First-principles data

AM05 gives Cl replacing Se in Ag2GeSe4Zn (I-4, tetragonal) (1 of 16 replaced) a net μ_spin per cell of 0.926 μ_B and a maximum local spin moment of 0.284 μ_B. DFT (PBEsol) gives AsBi3Te3 (P2_1/m, monoclinic) a formation enthalpy of -0.09 eV/atom. PET-OMAD-S (machine-learned potential) predicts that a neutral Nb-on-W antisite in NbWMo6 (P4/mmm) (32-atom cell, from the pure elements) has a defect formation energy of -0.31 eV. r2SCAN+D3(BJ)-ATM gives a (0 0 1)-oriented surface of GeS4Sc5 (I4/m, tetragonal) (10.4 Å slab) an E_surf of 0.83 J/m². DFT (r2SCAN) gives Ru4Ti3Zn (R-3m, rhombohedral) an average DOS within approximately ±0.2 eV of the Fermi level of 0.586 states/eV per atom. PET-OMat-S (machine-learned potential) predicts that Pd substituting for Ga in wurtzite GaP (P63mc) (1 in 18) has a substitution energy E_sub of 1.73 eV. r2SCAN+D3(BJ)-ATM predicts that Cd replacing Zn in HgMg2Te4Zn (P-4m2, tetragonal) (1 of 4 replaced) has a substitution energy E_sub of -0.11 eV. DFT (LDA) gives a 2D sheet of delta-gallium(II) selenide (P6_3mc, hexagonal) (3-layer slab) a VBM depth below vacuum of 5.31 eV. Measurements on GaSe (phase not stated) find an ionisation energy of 5.4 eV. DFT (PBEsol) predicts that Sn3InGe11C3 (P1) (close pair) has an average DOS within approximately ±0.4 eV of the Fermi level of 0.234 states/eV per atom. MACE-MPA-0 (machine-learned potential) predicts that Pb4S2Se3Sn2Te (Amm2, orthorhombic) has a cell volume per atom of 29.8 Å3/atom. PET-OMat-S (machine-learned potential) gives Pt substituting for Ag in LaYAg2 (Fm-3m) (1 in 16) a substitution energy E_sub of -1.78 eV. hybrid DFT (HSE06) gives a (1 1 0)-oriented surface of Al2Ni2PtRu (P4mm, tetragonal) (9.9 Å slab) a WF of 4.92 eV.